Computed values

Within DFT-LDA, Ag2TlAlS4 (I-4) is found to have a Hill-averaged shear modulus G_H of 16.51 GPa, a Young's modulus (Voigt–Reuss–Hill average) of 45.91 GPa, an elastic stiffness c11 of 84.63 GPa, an elastic stiffness c12 of 64.74 GPa, an elastic stiffness c13 of 62.49 GPa and an elastic stiffness c33 of 79.80 GPa. Within DFT (PBEsol), MgVO₂ (I4₁/amd, No. 141) is found to have a maximum spin magnetic moment on a single atom of 2.033 Bohr magnetons. Neutral antisite selenium on the tellurium sublattice (site 6 of 6) in Sn₃Ge₄SeTe₆ (Cm, No. 8) (supercell size: 42 atoms) was studied in DFT (PBEsol), where its average outward displacement of the defect's nearest neighbors equals -0.143 angstrom and its displacement d_max of the most displaced host atom equals 0.145 angstrom. The (110) surface of Y2Pt6Si (C2/m) (9.5 Å film) was studied in r2SCAN meta-GGA, where its surface energy σ equals 1.9 J/m^2. Within HSE06 hybrid DFT, GdAu2In (Fm-3m) is found to have a computed band gap of 0.0 eV. Within r2SCAN meta-GGA, MnCoGa (110) (I4mm, No. 107) (slab thickness = 8.3 Å) is found to have a computed band gap of 0.0 eV. Within PET-MAD-S 1.6 (machine-learned potential), BaMg₅Ga₂ (Immm, No. 71) is found to have a lowest zone-center optical phonon frequency (negative if imaginary) of 72.68 1/cm. Sr₅CaO₆ (C2/m, No. 12) was studied in MACE-MPA-0 (machine-learned potential), where its Hill-averaged shear modulus G_H equals 58.31 GPa, its Young's modulus (Voigt–Reuss–Hill average) equals 143.2 GPa, its VRH Poisson's ratio equals 0.228, its longitudinal wave velocity of the polycrystalline aggregate equals 5.950 km/s, its aggregate shear-wave velocity V_S equals 3.531 km/s and its Debye temperature from elastic constants equals 452.9 K. Substitutional tin on the bismuth site in Ba₂LuBiO₆ (R3̄, No. 148) (1 of 4 replaced) was studied in DFT (PBEsol), where its net magnetic moment of the simulation cell (spin only) equals 0.966 Bohr magnetons and its maximum spin magnetic moment on a single atom equals 0.076 Bohr magnetons. Substitutional cadmium on the indium site in Mg₅PdIn (P4/mmm, No. 123) (1 of 4 replaced) was studied in r2SCAN+SOC, where its density of electronic states g(E) within roughly 0.4 eV on either side of the Fermi level equals 0.347 states/eV per atom. Rh₇Ni₂ (P3̄1m, No. 162) was studied in DFT (PBEsol), where its ΔE_f equals 0.0 eV atom⁻¹. Within r2SCAN meta-GGA, a neutral Y vacancy in YAlN2 (P-4m2) (32-atom cell, from the pure elements) is found to have a ΔE_f of 7.0 eV.